Computed values

[HSE06 on r²SCAN geometries] a-InGaZnO₄ at a low density of 5.53 g/cm³, O atom (bonded to 3 Ga; 2.87 Å from the defect) at an O vacancy (charge +2; the missing O was bonded to 1 In, 1 Ga and 1 Zn; nearest metals Zn at 2.4 Å, In at 2.5 Å, Ga at 2.7 Å, Zn at 3.0 Å and In at 3.2 Å) (remark: such values missed their lab check; a learned potential made the glass): quadrupole coupling C_Q of ¹⁷O = -4.18 MHz